First-principles data

- Hf₂CrN₃ (space group P3̄m1, #164): rSCAN D(E) averaged from about 0.4 eV below to about 0.4 eV above E_F 0.291 states/eV per atom, spin polarisation near the Fermi level -10.03 %, maximum spin magnetic moment on a single atom 2.303 Bohr magnetons
- WMoSTe3 (space group Cm), sheet, 3 layers: LDA (remark: doubtful) VBM depth below vacuum 5.33 eV
- W2TiMoO8 (space group Cm), N substituting for O (site 6 of 8), 4.17% N: r2SCAN D(E) averaged from about 0.4 eV below to about 0.4 eV above E_F 0.229 states/eV per atom
- CaAgP (space group P6̄2m, #189): r2SCAN+rVV10 formation energy per atom -0.87 eV atom⁻¹
- ordered Zr₀.₅Ti₀.₅N (space group P4/mmm, #123), neutral titanium monovacancy (V_Ti), 32 atoms per supercell: r2SCAN D(E) averaged from about 0.4 eV below to about 0.4 eV above E_F 0.399 states/eV per atom
- LiBi (space group P4/mmm, #123): RPBE V/N 24.9 Å^3/atom
- ordered Sc₀.₇₅Al₀.₂₅N (space group P4̄3m, #215): PBEsol V/N 13.2 Å^3/atom
- BiSbSe₃, isolated sheet: HSE06@PBE VBM depth below vacuum 5.94 eV